Calculations on Zr₂AuCu (space group I4/mmm) with DFT (PBEsol) yield an enthalpy of formation of -0.31 eV atom⁻¹.

With DFT (PBEsol), we obtain for MgBeZn₄Te₆ (space group P3m1) an electron effective mass m* of 0.11 m₀.

With DFT-LDA, we obtain for As₄Se₅ (space group P2₁/m) (at 3 GPa) an atomic volume of 22.8 Å³ per atom.

With DFT (PBEsol), we obtain for MgNi₂Ga (space group P4/mmm) an elastic modulus C13 of 125.1 GPa, an elastic modulus C33 of 150.4 GPa, an elastic modulus C44 of 94.70 GPa, a Voigt-Reuss-Hill Poisson ratio ν_VRH of 0.325, a longitudinal wave velocity of the polycrystalline aggregate of 5.427 km/s and a transverse acoustic velocity v_T in polycrystalline form of 2.762 km/s.

Calculations on Cu₂Ga₂S₅ (space group P-3m1) with optB88-vdW yield an atomic volume of 19.3 Å³ per atom.

With HSE06+D3(BJ), we obtain for rhombohedral tungsten disulfide (+4.5% biaxial strain in the (0001) plane) a computed band gap of 0.66 eV. Experiment gives unstrained WS2 (3R, R3m) an optical gap of 2.07 eV.

With HSE06 hybrid DFT, we obtain for chalcopyrite cadmium silicon arsenide (+1% biaxial strain in the (100) plane) a computed E_g (direct) of 1.362 eV, a strain energy of 1.502 meV atom⁻¹ and an average in-plane stress (tensile positive) of 0.994 GPa. In experiments on unstrained CdSiAs2 (chalcopyrite, I-42d), the band gap is 1.55 eV.

Calculations on Ti₂Se (space group P6₃/mmc) (on the lattice of Ti2S) with r2SCAN meta-GGA yield a density of electronic states g(E) within roughly 0.2 eV on either side of the Fermi level of 0.555 states/eV per atom.